Simulation summary

Calculations on an In atom (with a share of the trapped electrons; neighbours O at 2.14, 2.20, 2.20 and 2.47 Å; nearest metal Ga at 2.60 Å; 1.71 Å from the defect) at an O vacancy (charge 0; the missing O was bonded to 1 In and 2 Ga; nearest metals Ga at 1.5 Å, In at 1.7 Å, Ga at 2.5 Å, Zn at 3.3 Å and In at 3.4 Å) in amorphous InGaZnO4 of low density (5.53 g/cm³) with DFT-r2SCAN (remark: not checked against measurements; a learned potential made the glass; with the core hole its sign may differ) yield an In 1s binding energy shift without final-state effects, relative to the In average in the defect-free film of 0.23 eV and an initial-state indium 1s core-electron binding energy minus that of the same atom without the defect of -0.16 eV.